r2SCAN meta-GGA run on InGaZnO₄ (amorphous, quench rate = 3 K/ps), O atom (bonded to 1 In, 1 Ga and 2 Zn; 3.83 Å from the defect) at an O vacancy holding one H (charge -1; as H on metal; the missing O was bonded to 2 In, 1 Ga and 1 Zn; nearest metals In at 1.3 Å, In at 2.1 Å, Ga at 2.3 Å, Zn at 2.7 Å and Ga at 3.4 Å) (remark: such values missed their lab check; a learned potential made the glass; metals trap two of the electrons, and in HSE06 such forms are almost never as stable as charge +1) finished: ¹⁷O C_Q = -2.63 MHz, electric-field-gradient (EFG) asymmetry η = 0.24